With DFT (r2SCAN), we obtain for CsCl-type InTm a density of states at the Fermi energy of 0.50 per eV per atom.
Calculations on PdSrTe in I41md, no. 109 with r2SCAN with spin–orbit coupling yield an energy separation of the spin-split valence bands of 46 meV, a conduction-band spin splitting Δc of 21 meV and a spin-splitting strength α in the conduction band of 0.39 eV Å.
With DFT (r2SCAN), we obtain for AuAg2K2 in Immm, no. 71 a spectral width of the indefinite-permittivity range of 1.48 eV and a mean imaginary dielectric constant ε₂ due to interband transitions at wavelengths of 800 to 2500 nm of 11.
With DFT (r2SCAN), we obtain for Ga4WTi5 in P4/mmm, no. 123 an ε2^inter(0.5 eV) of 35, an ε2^inter(0.75 eV) of 40, an ε2^inter(1 eV) of 39, an ε2^inter(1.25 eV) of 33, an ε2^inter(1.5 eV) of 34 and an ε2^inter(2 eV) of 25.
With DFT (r2SCAN), we obtain for CuPt3Mn2 in Pmmm, no. 47 an average partial charge on manganese by Bader partitioning of 0.99 e, an average partial charge on platinum by Bader partitioning of -0.77 e and an average partial charge on copper by Bader partitioning of 0.32 e.
With r2SCAN+U shifted to the HSE06 gap, we obtain for Co2CuSrF8 in Cmmm, no. 65 a photon energy hν at the 1 per micron onset of direct absorption of 3.73 eV, a theoretical absorption onset relative to the band gap of 0.33 eV, a photon energy hν at the 10 per micron onset of direct absorption of 4.76 eV, a direct absorption coefficient at 589 nm of 0.00 per μm and a theoretical maximum power conversion efficiency of a 0.5 μm thick solar cell from direct absorption of 0.4 %.
With DFT (r2SCAN), we obtain for Y7Sr in Fm-3m, no. 225 a bulk modulus K of 34 GPa.
Calculations on Ti2SrO5 in C2, no. 5 with DFT (r2SCAN) yield a bulk modulus K of 137 GPa.
Calculations on Sc2MgZr in P4mm with DFT (r2SCAN) yield a net spin moment of 0.00 μ_B/atom.
With DFT (r2SCAN), we obtain for AcPO4 in P21/c, no. 14 an atomic volume of 13.8 Å3/atom.
Calculations on In6Ni6Sc in Immm, no. 71 with DFT (r2SCAN) yield a plasma frequency of 3.36 eV, a root-mean-square Fermi velocity of 3.64 ×10⁵ m/s, a ρ·λ of 17.5 ×10⁻¹⁶ Ω m², a lowest free-carrier plasma energy of 2.57 eV, a maximum Drude plasma frequency of 4.50 eV and a product of bulk resistivity and mean free path (ρ0λ) along the optimal axis of 11.0 ×10⁻¹⁶ Ω m².
Calculations on ordered V7W0.5Mo0.5 in Cmmm, no. 65 with DFT (r2SCAN) (remark: metallic, and in good metals electrons carry most of the heat) yield a K/G of 3.06, a longitudinal sound velocity vL of 5.60 km s⁻¹, a shear sound velocity of 2.67 km s⁻¹, an average sound velocity of 3.00 km s⁻¹, a Debye temp. of 374 K and a theoretical minimum κL of 1.1 W m⁻¹ K⁻¹.
With DFT (r2SCAN), we obtain for AlPd6Sc in P4/mmm, no. 123 a theoretical bandgap of 0.00 eV.
With DFT (r2SCAN), we obtain for SrAlGe in P-6m2 a λ at the reflectance dip of 680 nm and a reflectance R(λ_dip) of 28 %.
Calculations on Hf2RuIr in Cmcm with DFT (r2SCAN) yield a real part ε1 of the complex permittivity for 633 nm light of 5.0 and an ε″(633 nm) of 21.
Calculations on CdSr2BaO4 in Cmcm, no. 63 with DFT (r2SCAN) yield a per-atom electron population of the occupied Ba(5p) states of 5.9, a DOS-weighted average of E − E_VBM over occupied Ba 5p states of -11.17 eV, a per-atom electron population of the occupied Cd(4d) states of 9.9, a DOS-weighted average of E − E_VBM over occupied Cd 4d states of -7.00 eV, a per-atom electron population of the occupied O(2p) states of 5.4 and a DOS-weighted average of E − E_VBM over occupied O 2p states of -0.99 eV.